Simulation summary

compound, symmetry, case, theory, remark, ω_max(Γ) [cm⁻¹]
AuCuPd2V6, "Amm2, No. 38", "under uniaxial strain of -3% in the [001] direction, other dimensions fixed", PBEsol, without LO-TO splitting, 330